{"formula": "Si3N4 (trisilicon tetranitride)", "case": "N PKA, β phase of Si3N4, site on a 3-fold axis coordinated by 3 Si, 182 atoms, T = 0 K, one 32.6 eV recoil event directed about 3° from [11-20] and at 22° to a bond vector from the site, aimed 0.2 Å wide of the N atom 4.8 Å ahead", "xc": "r2SCAN molecular dynamics", "kinetic energy of the struck atom (at 293.91 fs) [eV]": 0.10}
{"formula": "SiGe", "sg": "F-43m", "case": "recoiling Si atom, bonded to 4 Ge, 144-atom cell at 0 K, kicked along [0.34 0.92 -1], 49° from pointing at a bonded neighbour, on a line that passes 1.0 Å from the Si atom 3.8 Å ahead, one trajectory after a recoil of 10.9 eV", "xc": "r2SCAN molecular dynamics", "kinetic energy of the struck atom (at 37.45 fs) [eV]": 3.77, "kinetic energy of the struck atom (at 55.83 fs) [eV]": 1.52, "kinetic energy of the struck atom (at 82.5 fs) [eV]": 0.47, "kinetic energy of the struck atom (at 122.25 fs) [eV]": 0.44, "kinetic energy of the struck atom (at 186.83 fs) [eV]": 0.02, "kinetic energy of the struck atom (at 276.26 fs) [eV]": 0.03}